{"formula": "ZnAgPO4", "sg": "I-4", "case": "(100) slab, film 12.8 angstroms in thickness", "xc": "r2SCAN+rVV10", "surface formation energy [J/m2]": 0.77}
{"formula": "Au3PdLa2Ge4", "sg": "P-4m2", "xc": "r2SCAN", "average DOS within approximately ±0.4 eV of the Fermi level [states/eV per atom]": 0.416}
{"formula": "InGa3P2As2", "sg": "Amm2", "xc": "HSE06", "computed widest DOS gap near the Fermi level EF [eV]": 1.360, "computed gap between the highest occupied and lowest unoccupied levels [eV]": 1.360}
{"formula": "Ag2HgSiSe4", "sg": "I-42m", "case": "(100) surface, 8.8 Å film", "xc": "PET-MAD-S 1.6 (machine-learned potential)", "surface formation energy [J/m2]": 0.49}
{"formula": "Bi2CuTi4", "sg": "I4/mcm", "case": "(101) slab, film 10.9 angstroms in thickness", "xc": "HSE06", "average DOS within approximately ±0.2 eV of the Fermi level [states/eV per atom]": 0.659}
{"formula": "CrZnLa2O6", "sg": "R-3", "case": "(11-20) slab, film 11.1 angstroms in thickness", "xc": "CHGNet 0.3.0 (machine-learned potential)", "surface formation energy [J/m2]": 0.58}
{"formula": "PbFCl-type NdSF", "case": "(100) slab, film 3.9 angstroms in thickness", "xc": "r2SCAN", "valence band maximum below the vacuum level [eV]": 6.55}
{"formula": "CaY2Al9", "sg": "R-3m", "xc": "BEEF-vdW", "average DOS within approximately ±0.4 eV of the Fermi level [states/eV per atom]": 0.459}
{"formula": "In2MoSbO8", "sg": "Cmmm", "xc": "PBEsol", "remark": "not the ground state", "largest local spin magnetic moment μ_spin [μB]": 0.520}
{"formula": "BaB2GeO6", "sg": "R-3", "xc": "HSE06", "computed widest DOS gap near the Fermi level EF [eV]": 6.162, "computed gap between the highest occupied and lowest unoccupied levels [eV]": 6.162}
{"formula": "Zn3Rh2MgSi2", "sg": "P3m1", "case": "neutral silicon vacancy (site 1 of 2), 32-atom supercell, referenced to the pure elements", "xc": "TPSS", "remark": "doubtful: it includes the strain energy of another functional's geometry", "formation energy [eV]": 2.14}
{"formula": "HfS2", "sg": "Fd-3m", "case": "(001) surface, 12.8 Å film", "xc": "PBEsol", "computed Eg^dir [eV]": 0.510}
{"formula": "Fe2CaSiP", "sg": "I4mm", "case": "(100) slab, film 7.7 angstroms in thickness", "xc": "PBEsol", "E_vac − EF [eV]": 3.94}
{"formula": "Zn2YGe2", "sg": "Cmcm", "case": "(001) slab, film 6.0 angstroms in thickness", "xc": "PBEsol", "computed energy gap [eV]": 0.00}
{"formula": "Sc8CS4", "sg": "R-3m", "xc": "BEEF-vdW", "average DOS within approximately ±0.4 eV of the Fermi level [states/eV per atom]": 0.593}
{"formula": "In3Al3Rh2", "sg": "Pmc2_1", "xc": "PBEsol", "average DOS within approximately ±0.4 eV of the Fermi level [states/eV per atom]": 0.357, "RhIn3–RhAl3 mixing energy (Pnma endmembers as reference) [meV per atom]": 49.79}